Computed values

In₃AsSb₂ (Imm2), (010) facet, 20.7 Å slab
functional: PBE0+D3(BJ)
electron affinity: 4.1 eV

Cd2P3I (C2/c), (001) surface, 11.1 Å film
functional: revPBE
remark: doubtful: a missing or small moment may come from starting with too little spin, or none
electron affinity: 4.8 eV

CdAl₂SnSb₄ (Cm), (010) facet, 4.5 Å slab
functional: DFT-PBEsol
electron affinity: 4.1 eV

Mg₂SnBr₆ (C2/m), atomically thin sheet, 2L
functional: r2SCAN+D3(BJ)
electron affinity: 3.4 eV

brucite MgH2O2 (P-3m1), sheet, 1 layer
functional: DFT (LDA)
electron affinity: 1.3 eV

H₂MnO₂, atomically thin sheet
functional: r2SCAN+rVV10
electron affinity: 1.3 eV

sodium zinc antimonide (NaZnSb) (P4/nmm), (100) facet, 8.9 Å slab
functional: DFT-PBE
electron affinity: 3.3 eV

Cd₂ZnTe₃ (P3m1), (112̄0) facet, 9.2 Å slab
functional: DFT (LDA)
electron affinity: 4.1 eV